Computed values

When MoMnGe (P-62m) is calculated with GGA-PBEsol, the ΔH_f is -0.09 eV atom⁻¹. When SbGaO3 (R3m) is calculated with r²SCAN, the ΔH_f is -1.69 eV atom⁻¹. When CsMnSb (P4/nmm) is calculated with r2SCAN+rVV10 (remark: doubtful: it includes the strain energy of another functional's geometry), the ΔH_f is -0.51 eV atom⁻¹. We ran r²SCAN on MoCu3 (Fm-3m) and found that its ΔH_f is 0.37 eV atom⁻¹.